DFT results

* a free-standing (001) film of 6 cation layers cut from polar orthorhombic (Pca21) Hf0.5Zr0.5O2, polar axis c, Hf and Zr in alternate planes, with 1 × (O replaced by 2 Cl) on each face per 26 Å² cell, faces named by its polarization as cut: r2SCAN+rVV10 (remark: not checked against measurements; the film left that phase as it relaxed, and what it became depends on the search) mean bond length of Cl bound to 1 cation (at the polarization's negative face) 2.39 Å, mean Bader charge of Cl bound to 1 cation (at the polarization's negative face) -0.62 e
* a free-standing (001) film of 6 cation layers cut from polar orthorhombic (Pca21) ZrO2, polar axis c, with 1 HCl taken up on each face per 27 Å² cell, faces named by its polarization as cut: r2SCAN+rVV10 (remark: not checked against measurements; the film left that phase as it relaxed, and what it became depends on the search) mean bond length of Cl bound to 1 cation (at the polarization's negative face) 2.50 Å, mean Bader charge of Cl bound to 1 cation (at the polarization's negative face) -0.70 e